Calculated properties

r2SCAN gives rhombohedral NiPdF$_6$ (R$\bar{3}$) a K$_0$ of 52 GPa.
r2SCAN gives monoclinic NaYHg$_2$S$_4$ (C2/m) a K$_0$ of 28 GPa.
r2SCAN+rVV10 predicts that Ba2HgPb (Fm-3m) has a K$_0$ of 29 GPa.
r2SCAN gives orthorhombic ScVRe (Imma) (NM calculation) a K$_0$ of 177 GPa.
r2SCAN predicts that orthorhombic NaCa$_4$(BO$_3$)$_3$ (Ama2) has a K$_0$ of 91 GPa.
r2SCAN+U gives LaNdFe2O6 (Pmc21) a K$_0$ of 179 GPa.
r2SCAN+U gives Cs2NaVF6 (R-3m) a K$_0$ of 39 GPa.
r2SCAN gives Nb5Te4 (I4/m) a K$_0$ of 80 GPa.